Computed values

- TaNbMo$_2$ (Pmmm), biaxial ε$_∥$ = -1%, (010) plane: PBEsol+DMFT calculated band gap 0.00 eV
- Ti4NbCo5 (P4/mmm), at 16 GPa: GGA-PBEsol (remark: doubtful) net magnetic moment 0.15 μB per atom